DFT results

crystal; space group; system; theory; remark; total magnetic moment per cell [μ_B]; largest local magnetic moment (spin contribution) [μ_B]
ordered CdS₀.₇₅Te₀.₂₅; R3m; As replacing S (site 2 of 3), 1 in every 12 substituted; r2SCAN; doubtful: the moment doesn't fit the electron count, so bands are partly filled on this k-mesh; 0.556; 0.071